Calculated properties

| Formula | System | Functional | Remark | Result |
|---|---|---|---|---|
| 4H-SiC | La$_{C}$ center, 4H phase, 1×10²⁰ cm⁻³ of off-center La_C(h) in the -1 charge state, without electron-phonon scattering | r2SCAN + T-matrix and Boltzmann transport | this method missed its lab check on dopants that give free carriers; the defect's scattering is probably a little low | lattice thermal conductivity at 300 K (perpendicular to c) 117 W/(m K); lattice thermal conductivity at 300 K (along c) 106 W/(m K) |
| InGaZnO4 (R3m) with Hf on 6.25% of the Ga sites (7.7×10²⁰ cm⁻³) | crystal with Ga and Zn in separate layers, periodic array of neutral dopants, at the undoped r2SCAN lattice, no spin-orbit coupling | LAK on r2SCAN geometries | the same calculation in HSE06 missed its lab check | Fermi level above the valence band edge 2.981 eV; rise of the absorption edge 1.012 eV; optical effective mass of the electrons 0.400 m_e; unscreened plasma energy 1.63 eV |